DFT results

a coherent, periodic (110) multilayer of perovskite-phase SrTiO3 and BaZrO3 (3 and 1 cation planes in turn, stress-free, space group Pmc21, pseudocubic axes a ≤ b) was studied in r2SCAN+rVV10 (remark: not checked against measurements), where its unit-cell edge length a equals 3.961 Å, its cell length b equals 3.961 Å, its cell length c equals 4.039 Å, its volume per formula unit equals 63.37 Å³, its mean bridging-anion bond angle between neighbouring octahedra equals 171.1 ° and its maximum lattice angle deviation from 90° equals 0.1 °.
B_Pt in the outermost atomic layer of Pt(111) (B does not stay on-site when relaxed) was studied in RPBE on rescaled rev-vdW-DF2 geometries (remark: the same calculation in rev-vdW-DF2 missed its lab check on pure metals), where its ΔE_sub (B from BH3(g) − 3/2 H2(g), Pt to Pt(s)) equals -0.97 eV and its segregation energy ΔE_seg referenced to a like site 4.6 Å beneath the surface (negative values favour this site) equals 0.03 eV.
Within rev-vdW-DF2, RuCl2(CO)3(a) + BH2(a) → RuCl(CO)3(a) + BH2Cl(a) on a Ru(0001) surface (remark: this method puts whole depositions too far uphill) is found to have a reaction energy for separately adsorbed reactants and products of -0.44 eV.
The reaction O-H* + HfCpCl3 → O-HfCl3* + CpH (HfCpCl3 = trichloro(cyclopentadienyl)hafnium) at a full inhibitor layer of bis(dimethylamino)dimethylsilane (bound by SiMe2(NMe2)2 + H* → SiC4H12N* + C2H7N; 2.1 per nm²) on a-SiO2 with an OH site density of 4.1 sites/nm² (1.45 nm² periodic slab, gas held at 10 Pa) was studied in transition-state theory on HSE06-D3(BJ)//r2SCAN+rVV10 (remark: not checked against measurements; an unconfirmed saddle; one patch of a glass that a learned potential made; the separated products may be too high; the slab has a lower form; with estimated vibrations), where its lg(r_net / s⁻¹) per site, competing pathways excluded, T = 150 °C equals -19.0, its lg(r_net / s⁻¹) per site, competing pathways excluded, T = 250 °C equals -15.9 and its lg(r_net / s⁻¹) per site, competing pathways excluded, T = 350 °C equals -13.7.
CH3CH(CH3)NH on Ni/Si-terminated NiSi(111) was studied in rev-vdW-DF2, where its adsorbate net charge from Bader charge analysis equals -0.64 e, its Δφ on adsorption at 1.16 nm² per adsorbate equals -0.66 eV and its harmonic ν_max of the adsorbate equals 3337 cm-1.
A surface Cu atom (bonded to 9 Cu, and to Zn of the adsorbate; level with the adsorbate-free surface's top heavy atom; one of 3 alike) beside reacted ZnCl2 (split into ClZn (on Cu) and Cl (on Cu)) on adsorbate-free Cu(111) (θ = 1.14 nm⁻²) was studied in r2SCAN+rVV10 (remark: other products may be lower), where its length of the shortest copper–copper bond equals 2.48 Å, its d_max(Cu–Cu) equals 2.54 Å and its distance from surface Cu to the bonded Zn atom of the adsorbate equals 2.44 Å.
Within HSE06 on r2SCAN geometries, the recoil ejection of GeH2 from the surface of Si0.5Ge0.5(100)-(2×1):H surface (initially one H per dimer atom) with HF added at a coverage of 2.4 nm⁻² (kick along the outward normal to the group GeH2 as a whole, which has 1 Ge-Si and 1 Ge-Ge bonds to the surface and whose Ge lies 2.98 Å below the highest atom, 1.22 nm² cell at 0 K) (remark: not checked against measurements) is found to have an unrelaxed removal energy of neutral GeH2 (all atoms fixed) of 4.40 eV.
Within r2SCAN + Boltzmann transport with a constant mean free path, orthorhombic Lu2Pt [Pnma] (r2SCAN-optimized geometry with lattice parameters b < a < c) (remark: this method missed its lab check; a component's sign depends on the scattering that is assumed; the bands' parts of the mean Hall coefficient nearly cancel, so unequal scattering could change even its sign; so anisotropic that a polycrystal's value can lie far from the mean) is found to have an ordinary Hall effect (OHE) coefficient in a weak a-axis magnetic field at 295 K (negative for electrons) of -1.17 ×10⁻¹⁰ m³/C, an ordinary low-field Hall coefficient RH for B ∥ b at 295 K (negative for electrons) of -1.39 ×10⁻¹⁰ m³/C, a low-field ordinary Hall coefficient RH at 295 K for B ∥ c of 0.813 ×10⁻¹⁰ m³/C and a direction-averaged initial slope dρ_H/dB of the ordinary Hall resistivity at 295 K (negative if electron-like) of -0.581 ×10⁻¹⁰ m³/C.
the junction with 7 monolayers of bcc W(110) between two fcc Cu(111) electrodes (stack listed bottom to top, 9:7:9 surface unit cells, maximum strain 1.7%, twist between close-packed rows of successive crystals 7° then 7°, leads twinned) was studied in DFT-r2SCAN (remark: this method missed its lab check; an idealized interface), where its Wad (W/upper Cu) equals 3.82 J/m2.
zinc blende Al0.67Sc0.33N with Si on 6.25% of the cation sites and compensating vacancies on 2.08% of the cation sites (stress-free, one quasi-random Al28Sc16Si3N48 cell) was studied in r2SCAN+rVV10, where its mean Bader charge on Al atoms equals 2.48 e, its mean Bader charge on Sc atoms equals 1.87 e, its mean Bader charge on Si atoms equals 3.13 e and its mean Bader charge on N atoms equals -2.27 e.
Within r2SCAN + Landauer transport, the Σ3 (441)‖(225)[1-10] asymmetric tilt grain boundary in CsCl-type RhAl (remark: this method missed its lab check on pure metals' clean boundaries; may not be converged) is found to have a specific resistance (resistance × area) of 4.01 fΩ m², a mean electron reflectance with the (441) grain as the incident side of 62.4 %, a mean electron reflectance with the (225) grain as the incident side of 63.6 % and an area-normalised Landauer conductance, G/A of 0.1573 ×10¹⁵ S/m².
An O atom (bonded to 3 In and 1 Ga; 2.76 Å from the defect) at interstitial H (charge -1; as a hydroxyl; nearest metals Zn at 2.4 Å, In at 2.6 Å, In at 3.0 Å, Ga at 3.2 Å and Ga at 3.2 Å) in low-density a-InGaZnO4 model with ρ = 5.24 g·cm⁻³ was studied in HSE06 on r2SCAN geometries (remark: such values missed their lab check; a learned potential made the glass; metals trap two of the electrons, and in HSE06 such forms are almost never as stable as charge +1; includes a lasting rearrangement of the glass), where its NQCC C_Q for ¹⁷O equals -3.23 MHz.
amorphous In-Zn-O (In:Zn = 1:3) containing one interstitial N2 molecule (adjacent to a void, where the charge 0 state is an N2 molecule with no metal bound to either N, Fermi energy at the conduction band edge, relative to gaseous N2) was studied in HISS (remark: a learned potential made the glass; not checked against measurements; without dispersion; one site in one model), where its E_form, charge state 0 equals 1.59 eV.
Within ωB97X-D3(BJ), gaseous MoO2Cl2⁻ (doublet, anion of: dichlorodioxomolybdenum) is found to have a vibrational zero-point energy of 0.228 eV, a lowest harmonic frequency of 112 cm-1 and an ω_max (harmonic) of 1026 cm-1.
Within harmonic transition-state theory on r2SCAN+rVV10//rev-vdW-DF2, the reaction SiCl* → Cl* + Si* on Rh(211) (remark: the same calculation in rev-vdW-DF2 missed its lab check on barriers; the slab's lower magnetic state isn't used) is found to have a decadic logarithm of the forward rate coefficient in s⁻¹ at 200 °C of 7.0, a decadic logarithm of the forward rate coefficient in s⁻¹ at 300 °C of 7.9, a decadic logarithm of the forward rate coefficient in s⁻¹ at 400 °C of 8.6 and a log₁₀(k_−1/s⁻¹), reverse step, per site with θ = 1 for each reacting adsorbate, T = 300 °C of 4.5.
the reaction H3PO4 + Si(OH)3(OGa(OH)2(H2O)) → Si(OH)3(OP(O)(OH)2) + Ga(OH)3(H2O) in aqueous solution (1 M in pure H2O, no dissociation, no explicit solvent waters) was studied in LC-ωPBE-D3(BJ)/SMD//B3LYP-D4 (remark: checked against only a few measurements), where its ΔG_rxn at 25 °C equals 17.7 kJ/mol.
Within r2SCAN+rVV10, initially bare GaAs(110), after adsorbing 2.2 HF per nm² (1.35 nm² cell) is found to have a N_broken (back bonds, per cell) of 0.0.
A free-standing 0.67 nm thick (110) film of Mo [Im-3m] (3 atomic layers, with 7.1 Cl atoms/nm² adsorbed in an ordered layer on the top face) was studied in RPBE on rescaled r2SCAN geometries (remark: not checked against measurements; the adsorbed atoms are so close that they probably repel and overlap), where its [E(slab + n Cl) − E(slab) − (n/2) E(Cl2)]/n without ZPE equals -2.32 eV.
Within PBEsol on rescaled r2SCAN geometries, a suspended (111)-oriented film, 0.92 nm in thickness, of cubic CoSi2 [Fm-3m] (9 atomic planes, Si termination top and bottom, bulk-truncated d12(Si–Co) = 0.77 Å, 300 K, I ∥ [10-1]) (remark: not checked against measurements) is found to have a ballistic Landauer conductance per width of 11.6 G₀/nm, an area-specific ballistic conductance G_bal/A of 0.977 ×10¹⁵ S/m², a ballistic conductance per unit area relative to bulk of 1.22 and a σ/σ_bulk (same constant τ) of 0.734.
Within ωB97X-D3(BJ), gaseous SiF2ClI (name: chlorodifluoroiodosilane) is found to have a vibrational zero-point energy of 0.250 eV, a lowest harmonic frequency of 131 cm-1 and an ω_max (harmonic) of 979 cm-1.
Within optB88-vdW//rev-vdW-DF2, the reaction Ti(N(CH3)2)(Cp)* → Ti(Cp)* + N(CH3)2* on Si-terminated C49-TiSi2(021) (axes a < c < b) (remark: the same calculation in rev-vdW-DF2 missed its lab check; no saddle was found on the path) is found to have an Ea along the proposed path (from the adsorbed reactant) of 0.17 eV.
thiospinel CuZr2S4 (DFT-r2SCAN optimised crystal structure) was studied in r2SCAN + Boltzmann transport with a constant relaxation time (remark: this method missed its lab check on Hall coefficients for a constant mean free path), where its normal Hall coefficient at 295 K (low field, negative for n-type conduction) equals -6.47 ×10⁻¹⁰ m³/C.
Within DD-r2SCAN, Ti_{i} in 4H-SiC (charge-state-specific ground-state geometry) (remark: the spin is unsure; not checked against measurements) is found to have a lowest eigenvalue of the elastic dipole tensor in charge state 0 (positive for lattice expansion) of 6.8 eV, a median of the three elastic dipole tensor eigenvalues for the defect with charge 0 (positive when the crystal tends to expand) of 20.3 eV and an elastic dipole tensor, max. principal value (q = 0, > 0 for expansion) of 29.3 eV.
Within DFT-HSE06, a regular Si-Si bond with added S near the interface of SiO2 on Si(001) (model 2) (1.9 Å into the Si from interface 1) (remark: one site in one model; shallow levels aren't counted; the passivant doesn't stay bonded at the defect; the defect moves or rebonds away from this site) is found to have a thermodynamically stable charge state across the entire band gap of Si of 0.00 e.